Simulation summary

r2SCAN+SOC run on tetragonal Pt9CuZn2 (space group P4/mmm), neutral vacant Pt site (Va_Pt) (site 1 of 4), periodic cell with 48 atoms finished: density of states within about 0.4 eV of the Fermi level = 0.751 states/eV per atom
DFT-PBEsol run on hexagonal Ti6GeSi2 (space group P-62m), (10-10) facet, film thickness 5.9 Å finished: surface energy = 2.61 J/m²
AM05 run on monoclinic Mg3SeS2 (space group Pm) finished: electron effective mass = 0.24 electron masses
DD-RSH-CAM run on orthorhombic InAl3PAs3 (space group Pmm2), neutral As antisite on the P site (As_P), periodic cell with 32 atoms finished: calculated widest gap near the Fermi level = 2.033 eV, calculated gap between filled and empty levels = 2.033 eV
DFT-PBEsol run on tetragonal TiTaRu6 (space group P4/mmm), Ru-site Pd (Pd_Ru) (next to 8 Ru and 4 Ti), site fraction 1/24 finished: density of states within about 0.4 eV of the Fermi level = 1.125 states/eV per atom
SG4 run on tetragonal potassium borohydride (space group P4_2/nmc), (100) facet, film thickness 4.6 Å finished: ionization energy = 6.52 eV
SCAN+rVV10 run on tetragonal LiZn2AlO4 (space group I-42m), Al-site Si (Si_Al), site fraction 1/5 finished: calculated widest gap near the Fermi level = 2.948 eV, calculated gap between filled and empty levels = 0.000 eV
DFT (r2SCAN) run on orthorhombic lanthanum vanadite, O-site Cl (Cl_O) (5-fold site), site fraction 1/24 (remark: not the ground state) finished: lattice constant c = 5.597 Å, change in volume per atom = 3.579 %
MACE-MPA-0 (machine-learned potential) run on NiCuAl2 (space group R3m) finished: lowest optical phonon at the zone centre (negative if imaginary) = 92.88 cm⁻¹
AM05 run on orthorhombic magnesium indium telluride (space group Ama2) (remark: doubtful: it includes the strain energy of another functional's geometry) finished: formation energy = -0.43 eV per atom
HISS run on chalcopyrite ZnSiP2 (space group I-42d) finished: calculated widest gap near the Fermi level = 2.283 eV, calculated gap between filled and empty levels = 2.283 eV; vs expt.: band gap = 2.14 eV (124 K, pseudodirect or indirect, weak, E perpendicular to c, possibly defect-related, absorption)
DFT (LDA) run on trigonal NiPt (space group P3m1), (11-20) facet, film thickness 8.0 Å finished: magnetic moment = 0.53 μB per atom
DFT (r2SCAN) run on Sr4SbTe2Cl (space group I4/mmm), (100) surface, 13.0 Å film finished: electron affinity = 2.33 eV
r2SCAN+rVV10 run on Hf2VS4Se2 (space group C2/m), sheet, 2 layers finished: magnetic moment = 0.11 μB per atom
PET-OMat-S (machine-learned potential) run on orthorhombic V4Pd (space group Fmmm) finished: formation energy = -0.09 eV per atom
DFT-PBEsol run on tetragonal Sc5Co4Pd (space group P4/mmm) finished: bulk modulus = 130 GPa